## Cl-decorated N vacancy near the interface of Al0.25Ga0.75N grown pseudomorphically on GaN(0001), Al0.25Ga0.75N/GaN interface 1, gallium-polar (0001) orientation of the GaN, 1.6 Å into the GaN
HSE results
remark: one site in one model; not checked against measurements
energy required to remove the Cl atom to a free neutral atom at fixed defect charge +2: 3.82 eV
binding energy of Cl in the p-type limit (EF at the GaN VBM, free-atom reference, positive if bound): 3.32 eV
Cl binding energy Eb (free-atom reference, positive if bound, EF at GaN midgap): 2.62 eV
Eb vs. free Cl atom (EF = Ec of GaN, > 0 if bound): 0.82 eV

## O vacancy with added Cl near the amorphous Al2O3/amorphous SiO2 interface, z = 0.6 Å into amorphous Al2O3, with z = 0 at interface 1
HISS results
remark: one site in one model; includes a wider rearrangement of the stack; its depth differs with its charge; not checked against measurements
energy required to remove the Cl atom to a free neutral atom at fixed defect charge 0: 1.39 eV
detachment energy of chlorine as a free atom when the Fermi level lies at the conduction band edge of amorphous Al2O3: 4.01 eV

## O vacancy with added Cl near the Al2O3/As-terminated In0.5Ga0.5As(001) interface, 1.0 Å from the upper As-terminated (001) face of In0.5Ga0.5As, interface 1, into amorphous Al2O3
HISS results
remark: one site in one model; includes a wider rearrangement of the stack; not checked against measurements
energy required to remove the Cl atom to a free neutral atom at fixed defect charge 0: 1.61 eV
binding energy of Cl in the p-type limit (EF at the In0.5Ga0.5As VBM, free-atom reference, positive if bound): 2.68 eV
Cl binding energy Eb (free-atom reference, positive if bound, EF at In0.5Ga0.5As midgap): 2.26 eV